Simulation summary

Compound  Symmetry  Theory  Remark  Result
NiCr7N8  P4/mmm  r2SCAN meta-GGA  -  largest atomic moment 2.35 μB; magnetisation 0.34 T; size of the spin polarisation at Fermi level 70 %; lead of parallel spins over the best other order -175 meV per magnetic atom
CuGeSiO5  P21/c  r2SCAN+U+rVV10  -  largest atomic moment 0.74 μB; magnetisation 0.00 T; lead of parallel spins over the best other order -12 meV per magnetic atom
Hf4TiN4  I4/m  r2SCAN meta-GGA  the magnetic order is undecided  largest atomic moment 0.30 μB; magnetisation 0.00 T; size of the spin polarisation at Fermi level 0.00 %; lead of parallel spins over the best other order 0.0 meV per magnetic atom
Co3MnHf2  R-3m, no. 166  r2SCAN meta-GGA  -  largest atomic moment 2.79 μB; magnetisation 0.75 T; size of the spin polarisation at Fermi level 21 %; lead of parallel spins over the best other order 57 meV per magnetic atom